NaLiH4N2 (space group Fdd2) was studied in PBE+D3(BJ) (remark: doubtful: it includes the strain energy of another functional's geometry), where its NaH2N–LiH2N mixing energy (Fddd endmembers as reference) equals 13.47 meV/atom.